Simulation summary

Calculations on Ba$_2$InSn$_6$ (space group P$\bar{3}$m1) with DFT (r2SCAN) yield a spectral position of the reflectivity minimum of 480 nm and a reflectance at the dip minimum of 58 %.

Calculations on W8Cr (space group I4/mmm) with DFT (r2SCAN) yield a real part of the relative permittivity at 633 nm of 1.6 and an imaginary permittivity ε″ at 633 nm of 28.

With r2SCAN shifted to the HSE06 gap, we obtain for Mg$_3$CrN$_4$ (space group Pmn2$_1$) a lowest photon energy with direct absorption coefficient α$_{dir}$ ≥ 1 μm⁻¹ of 3.06 eV, a calculated energy difference ΔE (absorption onset minus band gap) of 0.15 eV, a lowest photon energy with direct absorption coefficient α$_{dir}$ ≥ 10 μm⁻¹ of 3.13 eV, a direct contribution to the absorption coefficient at 589 nm of 0.00 per μm and a photovoltaic efficiency limit of a 0.5 μm film from direct optical transitions of 3.6 %.

Calculations on Rb$_2$SrCeO$_4$ (space group P2/m) with DFT (r2SCAN) yield a stiffness matrix element C$_{44}$ of 28.9 GPa, a stiffness matrix element C$_{55}$ of 23.1 GPa, a stiffness matrix element C$_{66}$ of 48.0 GPa, a stiffness matrix element C$_{15}$ of -0.4 GPa, a stiffness matrix element C$_{25}$ of 4.4 GPa and a stiffness matrix element C$_{35}$ of -1.0 GPa.

With r2SCAN+U, we obtain for UK₅Br₈ (space group I-4, tetragonal) a magnetic moment at the U site of 2.82 Bohr magnetons.

With DFT (r2SCAN), we obtain for Sc$_3$(SeO$_3$)$_4$F (space group P6$_3$) a pressure coefficient of the band gap dE_g/dP of 18.6 meV/GPa, a calculated dE_g/d ln V of -1.05 eV and a bulk modulus (K) of 56.3 GPa.

Calculations on LuCoGe (space group Pnma) with DFT (r2SCAN) yield an atomic volume of 16.7 Å³/atom.

With DFT (r2SCAN), we obtain for LaPt$_2$Ga$_2$ (space group I4/mmm) a ħω_p (intraband, unscreened) of 5.67 eV, a lowest unscreened intraband plasma energy over electric-field directions of 3.81 eV, an energy of the lowest plasmon mode of 13.42 eV, a −Re(ε)/Im(ε) at a wavelength of 633 nm of 0.46, a solar absorptance of an opaque sample of 36 % and a light transmittance τ$_v$ of a 10 nm layer of 39 %.

With DFT (r2SCAN), we obtain for Ca$_2$RhPdN (space group P4/mmm) a shortest Rh–N distance of 1.87 Å, a shortest Ca–N distance of 2.48 Å and a shortest Ca–Pd distance of 3.11 Å.

With DFT (r2SCAN), we obtain for Ti$_5$Mn$_4$Pt (space group P4/mmm) a calculated band gap E$_g$ of 0.00 eV.

With DFT (r2SCAN), we obtain for Nb$_4$VSn$_2$ (space group R$\bar{3}$m) a calculated band gap E$_g$ of 0.00 eV.

Calculations on SiSeS (space group Cmmm) with r2SCAN+rVV10 yield a Bader volume averaged over Si sites of 7.1 Å^3, a Bader volume averaged over Se sites of 36.6 Å^3 and a Bader volume averaged over S sites of 30.5 Å^3.

With r2SCAN+U+rVV10, we obtain for C3H9Cl3MnN2O2 (space group Pca21) a C 2p orbital occupancy per atom of 2.7, an occupied C 2p band centre relative to the VBM of -5.70 eV, an O 2p orbital occupancy per atom of 5.0, an occupied O 2p band centre relative to the VBM of -5.03 eV, a Cl 3p orbital occupancy per atom of 5.7 and an occupied Cl 3p band centre relative to the VBM of -2.06 eV.

With DFT (r2SCAN), we obtain for Ta$_3$Ir$_4$Al (space group P4/mmm) a Ta 5d orbital occupancy per atom of 3.9, a band center ε_5d − E$_F$ of occupied Ta states of -2.97 eV, an Ir 5d orbital occupancy per atom of 8.0, a band center ε_5d − E$_F$ of occupied Ir states of -3.44 eV, an Al 3p orbital occupancy per atom of 2.3 and a band center ε_3p − E$_F$ of occupied Al states of -4.83 eV.

With DFT (r2SCAN), we obtain for CoNiPt (space group Imm2) a net spin moment of 1.03 Bohr magnetons per atom.

Calculations on K$_2$AuTeO$_6$ (space group C2/m) with DFT (r2SCAN) yield an atomic volume of 15.2 Å³/atom.